Computed values

When the etch step (*O)3Si(NH2) + HCl(g) → (*O)2SiCl(NH2) + *OH (HCl breaking the Si-O back bond) on hydroxylated α-cristobalite SiO2(101) (4.9 OH/nm², single silanols) (cell area 1.63 nm²) is calculated with r2SCAN+rVV10 (remark: charges from the smooth valence density), the transition-state Bader charge q of the reacting silicon atom is 3.12 e, the transition-state Bader charge q of the reacting oxygen atom is -1.50 e, the transition-state Bader charge q of the reacting chlorine atom is -0.74 e and the transition-state Bader charge q of the reacting hydrogen atom is 0.69 e. When the etch step (*N)2(*NH)SiF + HF(g) → (*N)2SiF2···*NH2 (HF adding across the Si-N back bond (to *NH); biaxially strained by +4%) on NH2/NH-terminated β-Si3N4(0001) (6.0 NH2/nm², 6.0 NH/nm²) (cell area 1.62 nm²) is calculated with r2SCAN+rVV10 (remark: charges from the smooth valence density), the transition-state Bader charge q of the reacting silicon atom is 3.11 e, the transition-state Bader charge q of the reacting nitrogen atom is -1.86 e, the transition-state Bader charge q of the reacting fluorine atom is -0.83 e and the transition-state Bader charge q of the reacting hydrogen atom is 0.56 e.